Calculated properties

Na₄CrTi₃S₈ (space group R3m)
functional: r2SCAN
main component Vzz of the EFG tensor at Cr: -0.87 ×10²¹ V/m²
electric field gradient asymmetry η at the chromium nucleus: 0.00
modulus of the chromium nuclear quadrupole coupling e²Qq/h: 3.17 MHz
maximum chromium nuclear quadrupole resonance (NQR) frequency: 1.58 MHz
main component Vzz of the EFG tensor at Ti: -3.45 ×10²¹ V/m²
electric field gradient asymmetry η at the titanium nucleus: 0.16

Rb₂PbThSe₄ (space group P2/m)
functional: r2SCAN+rVV10
main component Vzz of the EFG tensor at Pb: 6.53 ×10²¹ V/m²
electric field gradient asymmetry η at the lead nucleus: 0.13
main component Vzz of the EFG tensor at Th: 16.2 ×10²¹ V/m²
electric field gradient asymmetry η at the thorium nucleus: 0.86
modulus of the thorium nuclear quadrupole coupling e²Qq/h: 1216 MHz
maximum thorium nuclear quadrupole resonance (NQR) frequency: 329 MHz

Ba2MnHfO6 (space group Fm-3m)
functional: r2SCAN+U
main component Vzz of the EFG tensor at O: 7.36 ×10²¹ V/m²
electric field gradient asymmetry η at the oxygen nucleus: 0.00
modulus of the oxygen nuclear quadrupole coupling e²Qq/h: 4.56 MHz
maximum oxygen nuclear quadrupole resonance (NQR) frequency: 1.37 MHz

Pd₂InBi (space group Pbcm)
functional: r2SCAN
main component Vzz of the EFG tensor at In: 6.43 ×10²¹ V/m²
electric field gradient asymmetry η at the indium nucleus: 0.66
modulus of the indium nuclear quadrupole coupling e²Qq/h: 120 MHz
maximum indium nuclear quadrupole resonance (NQR) frequency: 19.3 MHz
main component Vzz of the EFG tensor at Bi: 5.72 ×10²¹ V/m²
electric field gradient asymmetry η at the bismuth nucleus: 0.63

AgZn₂MnSe₄ (space group I4̄2m)
functional: r2SCAN
main component Vzz of the EFG tensor at Mn: -2.68 ×10²¹ V/m²
electric field gradient asymmetry η at the manganese nucleus: 0.00
modulus of the manganese nuclear quadrupole coupling e²Qq/h: 21.4 MHz
maximum manganese nuclear quadrupole resonance (NQR) frequency: 6.41 MHz
main component Vzz of the EFG tensor at Se: -2.24 ×10²¹ V/m²
electric field gradient asymmetry η at the selenium nucleus: 0.36

K2TlLaCl6 (space group P21/c)
functional: r2SCAN+rVV10
main component Vzz of the EFG tensor at La: 2.84 ×10²¹ V/m²
electric field gradient asymmetry η at the lanthanum nucleus: 0.14
modulus of the lanthanum nuclear quadrupole coupling e²Qq/h: 14.2 MHz
maximum lanthanum nuclear quadrupole resonance (NQR) frequency: 3.03 MHz

AgAlGeSe4 (space group I-4)
functional: r2SCAN+rVV10
main component Vzz of the EFG tensor at Ge: 1.47 ×10²¹ V/m²
electric field gradient asymmetry η at the germanium nucleus: 0.00
modulus of the germanium nuclear quadrupole coupling e²Qq/h: 6.95 MHz
maximum germanium nuclear quadrupole resonance (NQR) frequency: 1.16 MHz
main component Vzz of the EFG tensor at Se: 29.1 ×10²¹ V/m²
electric field gradient asymmetry η at the selenium nucleus: 0.63

Y5ZnBi2 (space group Pnma)
functional: r2SCAN+rVV10
main component Vzz of the EFG tensor at Zn: 2.02 ×10²¹ V/m²
electric field gradient asymmetry η at the zinc nucleus: 0.22
modulus of the zinc nuclear quadrupole coupling e²Qq/h: 5.95 MHz
maximum zinc nuclear quadrupole resonance (NQR) frequency: 1.77 MHz
main component Vzz of the EFG tensor at Bi: 10.1 ×10²¹ V/m²
electric field gradient asymmetry η at the bismuth nucleus: 0.78

Cu₂ZnAl (space group P4/mmm)
functional: r2SCAN
main component Vzz of the EFG tensor at Cu: -0.54 ×10²¹ V/m²
electric field gradient asymmetry η at the copper nucleus: 0.00
modulus of the copper nuclear quadrupole coupling e²Qq/h: 2.86 MHz
maximum copper nuclear quadrupole resonance (NQR) frequency: 1.43 MHz
main component Vzz of the EFG tensor at Zn: 0.04 ×10²¹ V/m²
electric field gradient asymmetry η at the zinc nucleus: 0.00

C₈H₁₂ClNO₂ (space group Cc)
functional: r2SCAN+rVV10
main component Vzz of the EFG tensor at N: 3.09 ×10²¹ V/m²
electric field gradient asymmetry η at the nitrogen nucleus: 0.19
modulus of the nitrogen nuclear quadrupole coupling e²Qq/h: 1.53 MHz
maximum nitrogen nuclear quadrupole resonance (NQR) frequency: 1.22 MHz
main component Vzz of the EFG tensor at Cl: -3.19 ×10²¹ V/m²
electric field gradient asymmetry η at the chlorine nucleus: 0.54

Ru6Al5Si (space group Cmmm)
functional: r2SCAN
main component Vzz of the EFG tensor at Si: -0.24 ×10²¹ V/m²
electric field gradient asymmetry η at the silicon nucleus: 0.70

RbHgPaCl₆ (space group P3̄1c)
functional: r2SCAN+rVV10
main component Vzz of the EFG tensor at Rb: 2.00 ×10²¹ V/m²
electric field gradient asymmetry η at the rubidium nucleus: 0.00
modulus of the rubidium nuclear quadrupole coupling e²Qq/h: 6.44 MHz
maximum rubidium nuclear quadrupole resonance (NQR) frequency: 3.22 MHz
main component Vzz of the EFG tensor at Pa: 7.07 ×10²¹ V/m²
electric field gradient asymmetry η at the protactinium nucleus: 0.00